First-principles data

r²SCAN+D4 predicts that NbTe4I (#2) has a holes' least distance to the next band, among the states near their edge of 0.22 eV, a hole mass in the lightest direction of 0.40 mₑ, a hole mass in the heaviest direction of 1.94 mₑ, a holes' distance to the next band at their edge of 0.31 eV and a mean electron mass within the layers of 0.62 mₑ.

r²SCAN gives S3O8 (#1) a volume of 15.8 Å³/atom.

r²SCAN+rVV10 predicts that Y2GeN2 (P4/nmm) has a density of 6.20 g/cm³, an energy above competing phases of 223 meV/atom, a cohesive energy of 5.87 eV/atom and a states at Fermi level of 0.21 per eV per atom.

r²SCAN predicts that BaCu2GeS4 (I-42m) has a static dielectric constant of 10.8.